[r2SCAN+rVV10] a single Ir adatom on Ir(111) with Sn in a quarter of its top layer (remark: the added element's arrangement is assumed): nearest Ir neighbor distance in the transition-state geometry of the most favorable hop = 2.37 angstrom, adatom height at the transition state of the easiest hop, relative to the clean surface's outermost atom = 1.48 angstrom, Bader charge at the saddle point of the lowest-barrier hop = -0.33 e, unsigned Hirshfeld spin moment of the adatom in the transition state for the easiest hop = 0.58 μ_B